{"formula": "Nb3Mo3PtAl", "sg": "R3", "case": "ε = +2% along [0001], all other strain components zero", "xc": "PET-OMAD-S (machine-learned potential)", "strain energy per atom [meV/atom]": 5.829, "longitudinal stress in uniaxial tension (+) or compression (−) [GPa]": 5.752}